TiOsRuSi in F-43m by r²SCAN -> lattice parameter along the a axis 5.989 Å